Calculated properties

DFT (PBEsol) gives the (110) surface plane of MoMnFeAl (F-43m, No. 216) (4.1 Å thin film) a mean distance to the nearest neighbour of 2.430 Å, a distance between the film's outermost nuclei of 2.601 Å and a shortest distance between two atoms of 2.385 Å. DFT (PBEsol) predicts that the (10-11) surface of Eu2O2S (P-3m1) (8.9 Å film) has a mean distance to the nearest neighbour of 2.316 Å, a distance between the film's outermost nuclei of 7.731 Å and a shortest distance between two atoms of 2.123 Å. DFT (PBEsol) predicts that a (001)-oriented film of PdAu₂Cu₂Zn₂ (thickness ≈ 12 Å, indices referred to the ordered cell, In substituted for the outermost Au) has a mean distance to the nearest neighbour of 2.629 Å, a height between the outermost atoms of 11.87 Å and a distance from a replaced site to the nearest atom of the rest of the film of 2.757 Å. DFT (r2SCAN) gives the (11-20) surface plane of BaMg₂Ag₄Zn (R-3m, No. 166) (6.9 Å thin film) a mean distance to the nearest neighbour of 2.793 Å, a distance between the film's outermost nuclei of 5.027 Å and a shortest distance between two atoms of 2.587 Å. DFT (r2SCAN) gives the (100) surface plane of Ga₆Sn (P4/nbm, No. 125) (8.6 Å thin film) a mean distance to the nearest neighbour of 2.650 Å, a distance between the film's outermost nuclei of 6.968 Å and a shortest distance between two atoms of 2.554 Å. DFT (r2SCAN) predicts that the (10-11) surface of Au6Cu7 (R-3m) (4.2 Å film) has a mean distance to the nearest neighbour of 2.529 Å, a distance between the film's outermost nuclei of 3.250 Å and a shortest distance between two atoms of 2.424 Å. DFT (PBEsol) gives a (110)-oriented film of CsSnS₃ (t ≈ 7 Å, outermost S atoms replaced with O) a mean distance to the nearest neighbour of 2.380 Å, a height between the outermost atoms of 4.950 Å and a distance from a replaced site to the nearest atom of the rest of the film of 2.016 Å. DFT (r2SCAN) predicts that the (110) surface plane of AuBi (Fm-3m, No. 225) (10.3 Å thin film) has a mean distance to the nearest neighbour of 2.865 Å, a distance between the film's outermost nuclei of 8.218 Å and a shortest distance between two atoms of 2.793 Å. DFT (PBEsol) gives a (110)-oriented film of Ti₄IrCu (t ≈ 8 Å, outermost Cu atoms replaced with Ag) a mean distance to the nearest neighbour of 2.616 Å, a height between the outermost atoms of 6.669 Å and a distance from a replaced site to the nearest atom of the rest of the film of 2.726 Å. DFT (r2SCAN) predicts that the (001) surface plane of Ni₄InSn₆ (I-42m, No. 121) (4.7 Å thin film) has a mean distance to the nearest neighbour of 2.630 Å, a distance between the film's outermost nuclei of 4.097 Å and a shortest distance between two atoms of 2.563 Å. DFT (PBEsol) predicts that a (101)-oriented film of V₂Fe₃Al (~11 Å thick ({310} of the parent cubic lattice), outermost Fe replaced by Ni) (remark: doubtful) has a mean distance to the nearest neighbour of 2.375 Å, a height between the outermost atoms of 9.751 Å and a distance from a replaced site to the nearest atom of the rest of the film of 2.302 Å. DFT (r2SCAN) predicts that the (010) surface plane of ScSbTe₃ (Pnma, No. 62) (8.4 Å thin film) has a mean distance to the nearest neighbour of 2.795 Å, a distance between the film's outermost nuclei of 9.134 Å and a shortest distance between two atoms of 2.765 Å. hybrid DFT (HSE06) predicts that the (001) surface plane of YAgSe₂ (P-42₁m, No. 113) (12.8 Å thin film) has a mean distance to the nearest neighbour of 2.728 Å, a distance between the film's outermost nuclei of 11.04 Å and a shortest distance between two atoms of 2.699 Å. DFT (r2SCAN) gives the (010) surface plane of Ag₇Cu₂ (P-1, No. 2) (9.6 Å thin film) a mean distance to the nearest neighbour of 2.666 Å, a distance between the film's outermost nuclei of 9.008 Å and a shortest distance between two atoms of 2.574 Å. DFT (PBEsol) predicts that a (0001)-oriented film of TaRh₃ (t ≈ 11 Å, outermost Rh atoms replaced with Ni) has a mean distance to the nearest neighbour of 2.549 Å, a height between the outermost atoms of 8.530 Å and a distance from a replaced site to the nearest atom of the rest of the film of 2.489 Å. DFT (r2SCAN) predicts that the (100) surface plane of Ti₂NiP (P2₁/m, No. 11) (9.1 Å thin film) has a mean distance to the nearest neighbour of 2.361 Å, a distance between the film's outermost nuclei of 7.768 Å and a shortest distance between two atoms of 2.224 Å. DFT (r2SCAN) predicts that the (110) surface plane of MgYSc₄ (P4/mmm, No. 123) (9.4 Å thin film) has a mean distance to the nearest neighbour of 3.086 Å, a distance between the film's outermost nuclei of 7.237 Å and a shortest distance between two atoms of 3.012 Å. DFT (r2SCAN) gives the (001) surface of Mg5In2Sn2 (C2/m) (6.2 Å film) a mean distance to the nearest neighbour of 3.075 Å, a distance between the film's outermost nuclei of 5.251 Å and a shortest distance between two atoms of 3.037 Å. DFT (r2SCAN) predicts that the (100) surface plane of Au₃Cu (I4/mmm, No. 139) (9.9 Å thin film) has a mean distance to the nearest neighbour of 2.765 Å, a distance between the film's outermost nuclei of 8.035 Å and a shortest distance between two atoms of 2.692 Å. DFT (r2SCAN) gives the (100) surface plane of Ni₆SnTe₂ (I4mm, No. 107) (5.6 Å thin film) a mean distance to the nearest neighbour of 2.464 Å, a distance between the film's outermost nuclei of 4.574 Å and a shortest distance between two atoms of 2.345 Å. DFT (PBEsol) predicts that the (001) surface of NiCu (C2/m) (7.7 Å film) has a mean distance to the nearest neighbour of 2.395 Å, a distance between the film's outermost nuclei of 6.965 Å and a shortest distance between two atoms of 2.370 Å. DFT (r2SCAN) gives the (101) surface plane of Ti₅GeSb₂ (I4/mcm, No. 140) (9.2 Å thin film) a mean distance to the nearest neighbour of 2.671 Å, a distance between the film's outermost nuclei of 7.849 Å and a shortest distance between two atoms of 2.564 Å. DFT (PBEsol) gives a (10-10)-oriented film of Ti₂Rh₃Cu (~7 Å thick ({211} of the parent cubic lattice), outermost Cu replaced by Mn) a mean distance to the nearest neighbour of 2.503 Å, a height between the outermost atoms of 6.318 Å and a distance from a replaced site to the nearest atom of the rest of the film of 2.565 Å. DFT (r2SCAN) gives the (100) surface of Ca2Hf3O8 (C2/m) (10.5 Å film) a mean distance to the nearest neighbour of 2.084 Å, a distance between the film's outermost nuclei of 9.109 Å and a shortest distance between two atoms of 2.035 Å.